Computed values

[transition-state theory on rev-vdW-DF2//r2SCAN+rVV10 (no better than guessing on published processes)] bare Mo(110) versus amorphous SiO2 with 4.1 OH per nm², initial uptake of MoOCl4 with no inhibitor, precursor at 10 Pa (remark: this method missed its lab check on sticking probabilities; first steps on ideal surfaces, not a film's selectivity; one patch of a glass that a learned potential made; the slab has a lower form; this approach missed its lab check on selectivity; uptake on Mo(110) may be too high): log10 of the ratio of the uptake rate on Mo(110) to that on SiO2 at 250 °C = 2.3, log10 of the ratio of the uptake rate on Mo(110) to that on SiO2 at 400 °C = 2.9, log10 of the ratio of the uptake rate on Mo(110) to that on SiO2 at 550 °C = 3.2